First-principles data

With DFT-r2SCAN, we obtain for LaPd2Bi (Pmmn) a Re εr at 633 nm wavelength of -0.92 and an imaginary part of the dielectric constant at a wavelength of 633 nm of 14.

Calculations on CePtZn (Pnma) with DFT-r2SCAN yield a Vzz at the Zn nucleus of -2.54 ×10²¹ V/m², a η of the EFG at Zn of 1, a Zn quadrupolar coupling magnitude of 7.48 MHz and a maximum zinc nuclear quadrupole resonance (NQR) frequency of 1.98 MHz.

With DFT-r2SCAN, we obtain for Ga13Ta5 (Cmmm) a mean atomic volume of 15.7 Å^3/atom.

Calculations on Hf4In5Ir2 (P2/m) with DFT-r2SCAN yield an E_f of -0.55 eV/atom.

Calculations on B2Cl8NaRb (R-3m) with DFT-HSE06 yield a computed band gap of 6.95 eV.

Calculations on K2NbO4Tl (Fmm2) with DFT-r2SCAN yield an effective mass of electrons of 2.30 mₑ.

Calculations on C16H20MnN6O8 (P-1) with r²SCAN+rVV10 yield a saturation magnetic polarisation Js of 0.13 T.

Calculations on CoFe2Zr3 (P4/mmm) with DFT-r2SCAN yield a L* value of 77, an a* (CIELAB colour) of -1, a b* of 3 and a chroma in the CIE L*a*b* colour space of 3.

With r²SCAN+rVV10 shifted to the HSE06 gap, we obtain for BaCl6NaY (P-31c) a long-wavelength limit of the optical refractive index n∞ of 1.66, an optical permittivity ε_opt of 2.75, a RI at 589 nm of 1.68, an optical anisotropy Δn in the long-wavelength limit of 0.005, a refractive-index anisotropy at 589 nm of 0.005 and an Abbe number of 43.

Calculations on Ac5RbTe8 (I-4) with r²SCAN+rVV10 yield an E_f of -1.89 eV/atom.

With r²SCAN shifted to the HSE06 gap, we obtain for Ag2Al2SeS3 (C2) a direct optical absorption onset E_onset at 1 μm⁻¹ of 3.09 eV, a computed excess of the optical onset over the energy gap of 0.18 eV, a direct optical absorption onset E_onset at 10 μm⁻¹ of 4.34 eV, an α_direct at λ = 589 nm of 0.00 per μm and an ideal solar cell efficiency for a 0.5 μm thick absorber with direct absorption only of 4.0 %.

With r²SCAN+rVV10, we obtain for C11H9NO4 (P21) an avg. Bader vol. (C) of 8.9 Å3, an avg. Bader vol. (H) of 5.8 Å3, an avg. Bader vol. (O) of 17.4 Å3 and an avg. Bader vol. (N) of 11.1 Å3.